Q: What does r2SCAN+rVV10 with HSE06 band edges give for single-layer ZrNCl on a Sc(10-10) electrode (remark: the sheet didn't stay whole; this method failed a lab check: a barrier's change between two contacts, against spectra)?
A: The barrier height Φ_Bn is -0.268 eV and the barrier height Φ_Bp is 3.15 eV.

Task: estimate the r2SCAN+rVV10 with HSE06 band edges result for R-3m RbLaO2(10-14) on P-3m1 La2O3(01-11).
Answer: valence band offset (film relative to the substrate) 0.235 eV and conduction band offset (film relative to the substrate) -0.294 eV

Q: What does r2SCAN+rVV10 give for HfSeS on Mo0.25W0.75Se2?
A: The interlayer binding energy is 15.6 meV/Å², the d_int is 3.42 Å and the interface dipole is 0.0528 eV.

Task: estimate the r2SCAN+rVV10 result for cubic BaS(100)/orthorhombic Cs2S(001).
Answer: interfacial work of separation 0.411 J m-2, smallest cross-interface atomic separation 3.18 Å and interface dipole 1.03 eV